1. Ag<sub>2</sub>SrAsS<sub>4</sub> (space group No. 23): HSE06 maximum magnitude of the atomic-sphere moment μ(S) 0.14 μB
2. Ag<sub>4</sub>PtPd<sub>5</sub> (space group No. 123): r2SCAN modulus of rigidity 48.9 GPa, Young's modulus E 133 GPa, transverse contraction ratio 0.36, mass density 12.2 g/cm³, bulk modulus B 153 GPa, A<sub>U</sub> 1.1